We ran r2SCAN on r2SCAN+rVV10 geometries on a surface Si atom (bonded to 3 O, and to O of the adsorbate; 3.8 Å below the adsorbate-free surface's top heavy atom) beside adsorbed atomic O on TMS-functionalized α-cristobalite SiO2(101) with 2.4 O-TMS and 2.4 OH per nm² (adsorption density 0.61 nm⁻²) (remark: one of several forms of this termination; at best metastable, as a reacted form is lower; a bond of the surface opens) and found that its ground-state QTAIM charge of Si is 3.23 e and its Bader atomic charge q(Si) in the core-hole final state, hole charge counted is 3.48 e. We ran r2SCAN on r2SCAN+rVV10 geometries on a surface Si atom (bonded to Cl and 3 Si; 1.9 Å below the adsorbate-free surface's top heavy atom) beside reacted Zr(NMe2)4 (split into C6H18ClN3Zr (with Cl from the slab, with no bond to the surface) and C2H6N (on Si)) on Cl/Si(100)-(2×1) (1 ML, one Cl per dimer atom) (adsorption density 0.85 nm⁻²) (remark: other products may be lower; less sure, as electrons probably drifted into a level that the hole pulls down) and found that its Bader atomic charge q(Si) in the core-hole final state, hole charge counted is -0.48 e.